Within DFT (r2SCAN), the (10-14) surface of rhombohedral LaAlO3 in R-3c is found to have a surface energy of 1.50 J/m2.